At the optB88-vdW//rev-vdW-DF2 level, the reaction SiHN(CH3)2* → N(CH3)2* + SiH* on Si-terminated MnP-type RhSi(011) (axes b < a < c) (remark: not checked against measurements) shows a reaction energy for separately adsorbed reactants and products of 0.54 eV.

At the r2SCAN+rVV10//rev-vdW-DF2 level, the reaction N2H4* → NH2NH* + H* on Mo(110) precovered with 1.7 (CH3)3CN per nm² (1.75 nm² cell) (remark: the same calculation in rev-vdW-DF2 missed its lab check on clean surfaces' barriers; the clean surface's cell may differ in width) shows a change in transition-state energy from the clean surface, with both energies relative to the gas of 0.05 eV.

According to RPBE, a Si dangling bond (backed by three O) near the interface of SiO2 on Si(111) (4.8 Å into the amorphous SiO2 from interface 2, total charge 0, reaction: Si• + H2 → Si-H + H) (remark: one path at one site in one model; the same calculation in HSE06 missed its lab check) has an initial-state energy relative to the isolated neutral dangling bond and gas-phase H₂ of 0.38 eV, a transition-state energy relative to the isolated neutral dangling bond and gas-phase H₂ of 0.81 eV, a final-state energy on the reaction path, measured from the unreacted neutral dangling bond and isolated H₂ of 0.65 eV and a reaction energy at infinite separation of reactants and products of 0.50 eV.

According to RPBE-D3//r2SCAN+rVV10, HfCl₄/monolayer WS₂, freestanding (coverage 0.72 × 10¹⁴ cm⁻², molecular state) (remark: not checked against measurements) has a binding energy to the surface (negative if bound) of -0.52 eV.

According to r2SCAN+rVV10, an N atom (bonded to 2 N, and to Hf of the surface) of intact adsorbed benzotriazole on amorphous HfO₂ surface with OH at an areal density of 6.7 nm⁻² (adsorption density 0.84 nm⁻²) (remark: one small patch, and a learned potential made the glass) has a minimum N–N bond length of 1.30 Å, a longest N–N bond of 1.33 Å, a distance from adsorbate N to the bonded surface Hf atom of 2.59 Å and a vertical position with respect to the top non-H surface atom prior to adsorption of -1.2 Å.

According to LAK on r2SCAN geometries, an O atom (neighbours Ga at 1.86 Å (which has 4 O), Ga at 1.86 Å (4 O), In at 2.11 Å (4 O); 3.76 Å from the defect) at an O vacancy holding one H (charge 0; as H on metal; the missing O was bonded to 3 In and 1 Zn; nearest metals In at 2.0 Å, In at 2.1 Å, Zn at 2.4 Å, Zn at 3.2 Å and Zn at 3.2 Å) in a-InGaZnO (In:Ga:Zn = 2:1:3) (remark: a learned potential made the glass; it may ionize in a larger cell; this form is never the stable one in HSE06) has a s-projected atomic spin population (PAW sphere) of 0.008 electrons and a p-orbital spin population in the atom's PAW sphere of 0.052 electrons.

According to ωB97M-V//ωB97X-D3(BJ), the gas-phase dissociative electron attachment e⁻ + Ru(allyl)Br(CO) → RuBr(CO) + allyl⁻ (remark: not checked against measurements; a ground state's spin is unsure) has a thermochemical threshold E_th(0 K) of 2.68 eV.

At the HISS level, a near-interface Ge dangling bond with three Ge back-bonds at Al₂O₃/Ge(001) (0.7 Å into the Ge from interface 1, the upper (001) face of Ge against Al2O3, total charge +1, reaction: Ge-H → bare Ge + H in a nearby bond) (remark: one path at one site in one model; the bonds that change differ from those named; an end point may not be fully relaxed; more than one step, with one saddle converged; not checked against measurements) shows an energy of the transition state relative to the final state of 0.13 eV.

At the rev-vdW-DF2 level, the reaction Ni(iPr-dad)2* → Ni(iPr-dad)* + iPr-dad* on Ni/Si-terminated NiSi(111) (iPr-dad: 1,4-diisopropyl-1,4-diazabutadiene) (remark: this method missed its lab check; the path may rise further; only an estimate, as no saddle converged) shows an E_a from the adsorbed reactant of 0.34 eV and a transition-state level on the energy profile, with the gas-phase reactant as zero of -1.52 eV.

At the harmonic transition-state theory on rev-vdW-DF2 level, cyclo[CH(O)CH₂CHCHCHCHCH₂CH]* → cyclo[C(O)CH₂CHCHCHCHCH₂CH]* + H* on Cu(111) (remark: this method missed its lab check on barriers) shows a lg(k_fwd/s⁻¹) at 200 °C of 6.9, a lg(k_fwd/s⁻¹) at 300 °C of 8.2, a lg(k_fwd/s⁻¹) at 400 °C of 9.1 and a lg(k_rev/s⁻¹) at 300 °C, site-normalised, unit coverages of 3.5.

At the RPBE//r2SCAN+rVV10 level, the reaction HF(g) → F(surface) + 1/2 H2(g) on F-covered AlN(10-10) at a coverage of 8.6 F atoms/nm², starting from the clean surface (0.93 nm^2 surface supercell) (remark: not checked against measurements; a rebuilt layer, which a real surface needn't reach) shows an average reaction energy from zero to this coverage of -1.23 eV.

At the rev-vdW-DF2 level, a single Ta adatom on hydroxylated α-Al2O3(0001), with 15.3 bridging OH per nm² (non-reacted adsorption configuration) (remark: the same calculation in r2SCAN+rVV10 missed its lab check; rests on an intact structure that is metastable against reacting with the surface) shows an adsorption energy relative to the isolated gas-phase atom (positive = exothermic) of 1.46 eV.

At the ωB97X-D3(BJ) level, gaseous MgClI (name: chloroiodomagnesium) shows a Mg–Cl distance of 2.170 Å, a Mg–I distance of 2.500 Å and an angle Cl-Mg-I of 180 deg.

According to r2SCAN-D4//ωB97X-D3(BJ), the gas-phase DEA pathway from TiF₂(OH) to the fragment anion OH⁻ and its neutral counterpart TiF₂ (remark: not checked against measurements) has a thermochemical threshold E_th(0 K) of 3.58 eV.

At the r2SCAN-D4//ωB97X-D3(BJ) level, the gas-phase dissociative electron attachment e⁻ + AsH2(SiMe3) → AsH(SiMe3)⁻ + H (remark: not checked against measurements) shows a thermochemical threshold E_th(0 K) of 1.54 eV.

According to ωB97X-D3(BJ), gaseous InMe(SiH3)⁺ (singlet, cation of: methyl(silyl)indium) has a zero-point energy of 1.654 eV.

According to LAK on r2SCAN geometries, a hydroxyl's O at interstitial H (charge +1) in amorphous In-Ga oxide (In:Ga = 1:1) (remark: such values missed their lab check; a learned potential made the glass; some sites include a lasting rearrangement of the glass) has a size of the quadrupole coupling C_Q of ¹⁷O (mean over the 3 sites where it's bonded to 3 In) of 5.60 MHz and a site-averaged magnitude of C_Q for ¹⁷O coordinated to 1 In and 1 Ga (4 sites) of 5.60 MHz.

According to HSE06-D3(BJ) on r2SCAN+rVV10 geometries, monolayer WS2 on a polar monolayer of α-In2Se3-type Al2Se3 (2×2 on √3×√3 cells, rotated by 30°, the polar layer strained to fit, the polar layer's dipole away from WS2, which lies on its sixfold side) (remark: not checked against measurements) has an out-of-plane electrostatic potential difference Δφ, vacuum above minus below of -2.038 V.

At the rev-vdW-DF2//r2SCAN+rVV10 level, the etch step (*O)2(*SiF)SiF + F(g) → (*O)(*SiF)SiF2 + *O• (F• breaking the Si-O back bond, from the Si side; O inserted in two of its back bonds) on mono-F-terminated Si(100)-(2×1) (one F bonded to each dimer atom) (1.18 nm^2 surface supercell) (remark: not checked against measurements; other bonds change too) shows a reaction energy referenced to the separated reactants of -4.61 eV.

At the r2SCAN+rVV10 level, the band of the antisymmetric C-H stretch of CH3 bonded to Si (6 modes per cell) at the reacting site after the step O-H* + SiMe3(OEt) → O-SiMe3* + EtOH on a-SiO₂ with 4.1 surface OH sites per nm² (supercell cross-section 1.5 nm²) (remark: such values missed their lab check in r2SCAN+rVV10; one small patch, and a learned potential made the glass; the product may have lower forms) shows an intensity-weighted band centre (harmonic) of 3101 cm⁻¹, a ν_anh (Morse estimate) of 2974 cm⁻¹ and a harmonic wavenumber ν̃ of the deuterated analogue (D instead of H) of 2293 cm⁻¹.

At the rev-vdW-DF2 level, B in place of one Co atom 4.3 Å below the Co/Si-terminated CoSi(100) surface (B relaxes off the site) shows a B z-coordinate relative to the top atoms of the clean slab (positive towards vacuum) of -3.96 Å, a B offset from the lattice site of 0.99 Å, a minimum B–Co interatomic distance of 2.01 Å, a minimum B–Si interatomic distance of 2.06 Å, a Bader effective charge of B of -0.61 e and a greatest distance moved by a host atom of 0.34 Å.

At the DFT (LDA) level, wurtzite Al0.75Sc0.25N with La on 8.33% of the cation sites ((0001) film at +1% biaxial strain, one quasi-random Al32Sc12La4N48 cell) (remark: not checked against measurements) shows an ε_11^S (static, ⊥ c) of 11.39 and a static relative permittivity ε_r along c at constant strain of 16.22.

According to r2SCAN+rVV10, Sc- and Ta-codoped o-HfO₂ (Pca2₁), Sc at 6.25% and Ta at 6.25% of the cation sublattice (cell and ions relaxed to zero stress, single Hf₂₈Sc₂Ta₂O₆₄ SQS cell) (remark: not checked against measurements) has a K_VRH of 225 GPa and a Hill average of the shear modulus, μ_H of 120 GPa.

According to DFT-PBEsol, the magnesium aluminum silicide MgAlSi (#62) (structure optimized with r2SCAN, axes chosen so that c > a > b) has a specific Sharvin conductance, (001) plane of 0.591 ×10¹⁵ S/m², a specific Sharvin conductance, (100) plane of 0.317 ×10¹⁵ S/m², a specific Sharvin conductance, (010) plane of 0.677 ×10¹⁵ S/m², a specific Sharvin conductance, (110) plane of 0.605 ×10¹⁵ S/m², a specific Sharvin conductance, (101) plane of 0.444 ×10¹⁵ S/m² and a specific Sharvin conductance, (011) plane of 0.647 ×10¹⁵ S/m².